Calculated properties

RPBE//r2SCAN+rVV10 run on β-ZrF4(100), ligand transfer F* + CCl4 → Cl* + CFCl3, which hands Cl to a top Zr atom (originally bonded to 6 F), 1.54 nm² cell (remark: r2SCAN+rVV10 missed its lab check on barriers) finished: intrinsic barrier from the adsorbed state = 0.64 eV, E_TS relative to the separated reactants = 1.34 eV, reverse barrier from an intermediate = 0.03 eV, overall activation energy with desorption included, taken as the largest climb from any state to a later one = 1.34 eV
r2SCAN+rVV10 run on CO/(2×2)-O/Ir(111) with a quarter monolayer of fcc-site O, coverage 0.98 per nm², intact (remark: not checked against measurements) finished: adsorption energy E_ads (negative = exothermic) = -2.39 eV
HSE06 on r2SCAN geometries run on reduced-density amorphous InGaZnO4 (ρ = 5.24 g cm⁻³), In atom (neighbours O at 2.00, 2.06, 2.12 and 2.12 Å; nearest metal Ga at 3.11 Å; 4.31 Å from the defect) at an O vacancy (charge +1; the missing O was bonded to 2 In and 2 Zn; nearest metals In at 2.2 Å, Zn at 2.4 Å, In at 2.5 Å, Zn at 2.6 Å and Ga at 3.7 Å) (remark: not checked against measurements; a learned potential made the glass; this method's Ga and In couplings were 30 to 70% too small in two measured radicals; the isotropic part lacks core polarization; this form is never the stable one in HSE06) finished: ¹¹⁵In Fermi contact hyperfine coupling = 80.0 MHz, ¹¹⁵In hyperfine interaction along the principal axis of weakest coupling = 76.8 MHz, principal value of A(¹¹⁵In) with the second-largest magnitude = 77.0 MHz, strongest principal hyperfine coupling to the indium-115 nucleus = 86.3 MHz
harmonic transition-state theory on optB88-vdW//rev-vdW-DF2 run on reaction SiCl* + H* → HCl* + Si* on Co/Si-terminated CoSi(100) precovered with 16.2 Si per nm², 1.17 nm² cell (remark: the same calculation in rev-vdW-DF2 missed its lab check on clean surfaces' barriers; the surface itself rearranges; the layer rearranges into a lower form than its reference; the barrier may be far too high, as the path may not begin at the reactant's lowest pose; the layer is metastable) finished: log10 k_b (s⁻¹ per site, unit coverages) at 300 °C = 2.8
r2SCAN molecular dynamics run on graphite(0001), one impact of a neutral 14 eV Ar atom, incident at 45° from the normal, on a line that passes 1.42 Å from C at the top and 0.43 Å from C at the top, slab at 0 K, depths below the host's highest atom, negative above it (remark: one trajectory, not a mean) finished: projectile nearest-neighbour distance after 1.3 fs = 3.47 Å, projectile nearest-neighbour distance after 9.2 fs = 2.93 Å, projectile nearest-neighbour distance after 17.2 fs = 2.41 Å, projectile nearest-neighbour distance after 25.7 fs = 2.09 Å, projectile nearest-neighbour distance after 31.5 fs = 2.10 Å, projectile nearest-neighbour distance after 35.7 fs = 2.04 Å
scalar-relativistic PBE0 run on free pair of neutral fluorine and tungsten atoms, lowest electronic state found, head-on collision, by centre-of-mass energy (remark: not checked against measurements; lacks spin-orbit coupling, which matters here) finished: minimum approach distance at an energy of 1 eV = 1.422 Å, minimum approach distance at an energy of 3 eV = 1.375 Å, minimum approach distance at an energy of 10 eV = 1.264 Å, minimum approach distance at an energy of 30 eV = 1.106 Å, minimum approach distance at an energy of 100 eV = 0.891 Å
optB88-vdW//r2SCAN+rVV10 run on amorphous Al2O3 with 7.2×10¹⁴ OH/cm², reaction OH* + PhPO3H2 → C6H6O3P* + H2O (PhPO3H2 = phenylphosphonic acid), 1.11 nm² cell (remark: not checked against measurements; one patch of a glass that a learned potential made; the slab has a lower form) finished: reaction energy with the products still adsorbed, referenced to the separated reactants = -2.33 eV, overall reaction energy, separated reactants to separated products = -1.26 eV, product desorption energy = 1.07 eV
r2SCAN with HSE06 band edges run on 3C-silicon carbide in #216, Ag(C) defect, in the growth that favours it most, with chemical potentials relative to the elements of 0 eV for Ag and -0.59 eV for C (remark: not converged with the cell's size; not checked against measurements) finished: formation energy (charge +2, Fermi level at VBM) = 3.78 eV, formation energy (charge +1, Fermi level at VBM) = 5.51 eV, formation energy (charge -1, Fermi level at VBM) = 10.78 eV
GGA-PBEsol run on indium and tantalum co-doped tetragonal-phase HfO2 (P42/nmc), at 12.5% and 12.5% of cation sites, respectively, stress-free, one quasi-random Hf24In4Ta4O64 cell (remark: the same calculation in r2SCAN+rVV10 missed its lab check; the tetragonal cell is distorted, and is tetragonal only on average) finished: mean static dielectric constant at fixed strain = 60.8, ε_min^S (static, smallest principal value) = 18.4, middle eigenvalue of the static dielectric tensor at fixed strain = 43.0, greatest principal value of the static relative permittivity tensor at zero strain change = 121.1
harmonic transition-state theory on optB88-vdW//rev-vdW-DF2 run on AlH(N(CH3)2)* → Al(N(CH3)2)* + H* on the Al/Ir-terminated IrAl(110) surface (remark: the same calculation in rev-vdW-DF2 missed its lab check on barriers) finished: log10 k_b (s⁻¹ per site, unit coverages) at 300 °C = 10.7
DD-r2SCAN + one-dimensional multiphonon theory with HSE06 coupling run on zinc-blende Si0.5Ge0.5, B(i) defect, an ordered alloy, net spin 1 μB at charge 0 and 0 μB at charge -1, in a metastable form at charge -1 (remark: one charge is never the lowest (negative U); a lower electronic state was found; such values missed their lab check badly, and real capture can be far faster) finished: electron capture cross section by direct multiphonon emission at 300 K for the defect in charge state 0 = 1.8e-14 cm²
PBE0-D3(BJ)/SMD//B3LYP-D4 run on hydrolytic Si–N scission by liquid H2O in a SiF3-NHSiH3 cluster representing silicon nitride, 3 further explicit waters, in pure water, associative path (remark: this method missed its lab check; the change with temperature is unreliable; ωB97M-V's Si-N barriers are far below those from measured etch rates) finished: log10(k_Eyring/s⁻¹) per bond at 80 °C in pure water = 7.3, log10(k_Eyring/s⁻¹) per bond at 160 °C in pure water = 6.9
HSE06 run on sinoite (disilicon dinitride oxide), H(i)-C(N) associate, charge -1, spin 1/2, about C1 symmetry, nucleus: Si with 1 O at 1.64 Å, 2 N at 1.73 to 1.74 Å and 1 C at 1.77 Å, 2.21 Å from the atom with the most spin (remark: this charge is never the stable one) finished: net unpaired spin inside the atomic Voronoi polyhedron = 0.002 electrons, s-projected spin magnetization within the atom's PAW sphere = 0.001 electrons
DD-r2SCAN run on bixbyite scandium oxide, Va(Sc) defect, in its lowest form at each charge (remark: the supercell may bias an open shell's anisotropy; not checked against measurements) finished: minimum dE_f/dε over defect orientations for biaxial tensile strain in the (001) plane, charge state 0 = -95 meV/%, max. slope of formation energy vs. (001) biaxial tensile strain across orientational variants of the defect, charge 0 = 7 meV/%, dE_f/dε for uniaxial stress ∥ [110] (ε > 0 in tension, q = 0, min. over orientations) = -80 meV/%, rate of change of the formation energy with uniaxial-stress tensile strain along [110], q = 0, highest value over orientations = 85 meV/%
transition-state theory on RPBE with r2SCAN+rVV10's prefactor run on a single Mo adatom at a close-packed step, with W in every second site of its edge, of Mo(110) (remark: the same calculation in r2SCAN+rVV10 missed its lab check on barriers; the added element's arrangement is assumed) finished: single-path hop rate of a step-attached adatom along the step foot at 25 °C = 3.7 s⁻¹, single-path hop rate of a step-attached adatom along the step foot at 100 °C = 940 s⁻¹, single-path hop rate of a step-attached adatom along the step foot at 250 °C = 510000 s⁻¹, single-path hop rate of a step-attached adatom along the step foot at 400 °C = 1.7e+07 s⁻¹
r²SCAN run on amorphous oxide with a metal composition of In:Ga:Zn = 10:1:1, O atom (bonded to 2 In and 1 Zn; 3.03 Å from the defect) at an O vacancy holding two H (charge +2; as one H on metal and a hydroxyl; the missing O was bonded to 2 In, 1 Ga and 1 Zn; nearest metals In at 2.1 Å, Zn at 2.2 Å, In at 2.2 Å, Ga at 2.4 Å and Ga at 3.7 Å) (remark: not checked against measurements; a learned potential made the glass; without the cell's charged background, about 0.2 eV higher per unit of positive charge; with the core hole its sign may differ) finished: initial-state chemical shift of the O 1s binding energy from its mean in the defect-free film = -0.30 eV, initial-state contribution to the O 1s binding energy shift, referenced to the same atom with no defect present = -0.01 eV
PBEsol on r2SCAN+rVV10 geometries run on isolated slab with 8 metal-atom layers built from bulk P42/nmc ZrO2 in the (112) orientation, indexed on a 3.6 × 3.6 × 5.2 Å cell, with 5 H2O taken up on each face per 37 Å² cell (remark: not checked against measurements) finished: E_rel of the parent crystal (reference: bulk monoclinic P21/c) = 78.7 meV per cation
optB88-vdW//rev-vdW-DF2 run on Al(CH3)2Cl2(ads) + TiCl3(ads) → Ti(CH3)Cl3(ads) + Al(CH3)Cl2(ads) on Al-terminated γ-TiAl(110) (remark: this method puts whole depositions too far uphill) finished: reaction energy for separately adsorbed reactants and products = -0.52 eV
HSE06 run on Gd,Si-codoped polar orthorhombic (Pca2_1) ZrO2 with Gd on 6.25% and Si on 3.12% of the cation sites and compensating vacancies on 1.56% of the O sites, stress-free, one quasi-random Zr29Gd2SiO63 cell (remark: not checked against measurements) finished: lattice parameter a = 5.276 Å, unit-cell dimension along the b axis = 5.082 Å, c-axis length = 5.108 Å
r²SCAN run on an extra Ru atom in amorphous La2O3, charge -1, mean over cells' lowest sites (remark: this method missed its lab check; a learned potential made the glass; charge or spin leaves the guest in some cells) finished: shortest Ru–X distance (X = any atom) = 2.05 Å
HSE06//r2SCAN+rVV10 run on SiO2(101) (α-cristobalite, 4.9 F/nm² termination + 3.7 adsorbed HF/nm²), reaction HF(g) → HF(surface, split or whole), 1.63 nm² cell (remark: not checked against measurements; a rebuilt layer, which a real surface needn't reach) finished: mean energy change of the reaction on going from zero to this coverage = -0.41 eV, mean reaction energy between 2.5 nm⁻² and this coverage = -0.56 eV
rev-vdW-DF2 run on Rh(CO)4 adsorbed on Rh(111) precovered with 4.0 CO per nm², 1.01 nm² cell (remark: a ligand is bound by another atom than usual) finished: shortest adsorbate-surface Rh-Rh bond length = 2.72 Å, minimum adsorbate–surface C–Rh distance = 1.98 Å, d(Rh–O) in the adsorbate = 2.32 Å, longest C-O bond length in the adsorbate = 1.22 Å, longest Rh-C bond length in the adsorbate = 2.05 Å
r2SCAN + SOC + Boltzmann transport with a constant mean free path run on Pd5As in #12, r2SCAN structure, axes a < b < c (remark: the same calculation in r2SCAN missed its lab check) finished: apparent carrier conc. n_Hall at 295 K (from magnitude of avg. R_H) = 9.76 ×10²² cm⁻³, μ_Hall/ℓ (T = 295 K, MFP ℓ in nm) = 0.400 cm²/Vs
a collision-limit estimate on r2SCAN-D4//PBE0-D3(BJ) with Lindemann falloff run on gas-phase reaction Ir(acac)(CO)2 → Ir(acac)(CO) + CO, acac: acetylacetonate (remark: not checked against measurements) finished: log10(k_max / s⁻¹) at 300 °C in 100 Pa N2, with k_max an upper bound on the rate constant = -9.9